When Al-doped 4H-SiC (10^19.9 cm⁻³) grown at 2000 °C with an anion share of 1 is calculated with r2SCAN, the log10 hole carrier concentration (cm-3) is 19.25, the log10 of the compensating charge concentration in cm⁻³ is 14.78 and the supersaturation in energy terms is -0.565 eV.